Computed values

Ru-Ni-Cu-Al compound Ru2NiCuAl4 (space group Pmmm) by HISS+SOC => DOS near EF (about ±0.4 eV) 0.171 states/eV per atom
sodium tantalum vanadium selenide (Na2TaVSe4) (space group P-6m2), (11-20) surface plane, 6.9 Å film by r2SCAN meta-GGA => work function φ 3.73 eV
yttrium hafnium phosphide (YHfP2) (space group R-3m), (11-20) surface plane, 5.7 Å film by r2SCAN+SOC => DOS near EF (about ±0.2 eV) 0.360 states/eV per atom
Bi2S2Se (space group Immm), (010) surface plane, 11.1 Å film by PET-MAD-S 1.6+D3(BJ) (machine-learned potential) => surface energy per unit area 0.29 J m-2